DFT results

compound, system, method, remark, defect segregation energy with respect to bulk WSi2 (negative = bound) [eV]
diffusion of the W self-interstitial along the coincidence interface of tetragonal WSi2(110) with Ti-terminated TiN(111), "surface cell ratio 4:9, misorientation 0.2°, ε1 = 1.2% and ε2 = 0.4% in TiN", PBEsol, "the same calculation in r2SCAN missed its lab check; an idealized interface; may depend on the cell's width; the defect's lowest form includes an antisite, and might come apart", -3.91
diffusion of the pair of substitutional Sb and a vacancy on Si sites along the (114)[1-10] symmetric tilt grain boundary in C11b WSi2, -, r²SCAN, not checked against measurements, -2.86